First-principles data

[DFT-r2SCAN] strontium aluminum tungsten oxide (Sr4Al6WO16) (I-43m): heat of formation = -3.21 eV atom⁻¹
[DFT-r2SCAN] PrRhSi2 (Cmcm), (061) surface: surface formation energy = 1.41 J/m2
[r²SCAN+U] strontium vanadium oxide (SrV4O10) (P-1): volume per atom = 12.8 Å³/atom
[BEEF-vdW against the same mixture relaxed again] Zr5Al3C (P63/mcm), compare: mixture: E(compound) − E(competing-phase mixture) in BEEF-vdW = 51 meV per atom
[DFT-r2SCAN] GdAu (Pm-3m): bulk modulus B0 = 89 GPa
[DFT-r2SCAN] cobalt gallium germanide (Co2GaGe) (Fm-3m), (211) surface: work function = 4.55 eV
[DFT-r2SCAN] calcium magnesium sulfide (CaMgS2) (P3m1): volume per atom = 23.5 Å³/atom
[DFT-HSE06] indium gallium oxide (In2Ga4O9) (P-3c1): theoretical minimum direct band gap = 3.78 eV, theoretical band gap with SOC = 3.71 eV